Simulation summary

Q: What does r2SCAN give for In7AlSb8 (Pmm2) (-3% uniaxial strain along [001]) (remark: doubtful: the cells may differ in a second way, such as a distortion that only some of them made, so their differences needn't come from the stated change)?
A: The average volume per atom is 28 Å³/atom.

Q: What does PBEsol give for Al7PAs4Sb2 (R3m)?
A: The average volume per atom is 24 Å³/atom.